DFT results

Formula	Method	Length of the new chromium–iodine bond in the first reaction product [Å]	MBO(Cr–I) for the new bond in the first product	Partial atomic charge (Hirshfeld) on Cr in product 1 [e]
homogeneous gas reaction in which CrO2Cl2 and AlI3 swap ligands to yield CrO2ClI and AlClI2	ωB97X-D3(BJ)	2.45	1.16	0.63